Compound; Symmetry; Method; Result
1T-tantalum disulfide; -; rev-vdW-DF2; "near-Fermi-level density of states (DOS, window half-width ≈ 0.2 eV) 0.490 states/eV per atom; Fermi-surface average of v_F 5.367 10⁵ m/s; G_H 36.75 GPa; aggregate Young's modulus Y (VRH) 88.35 GPa; C11 176.8 GPa; C12 32.41 GPa"
Ca3PClBr2; P4/mmm; PBEsol; formation energy per atom -1.95 eV per atom